Calculated properties

1. Sr2ZnO2Br2 in C2/m, +0.5% (100) biaxial strain: r2SCAN computed smallest direct gap 4.404 eV
2. ScAlN2 in Pmn21: HSE06 computed smallest direct gap 3.820 eV
3. HfIrAs in F-43m, on the lattice of TiIrAs: PBE0 computed smallest direct gap 1.667 eV
4. Ca2Ga4SO7 in R3m: GW (G0W0 from r2SCAN) computed smallest direct gap 3.939 eV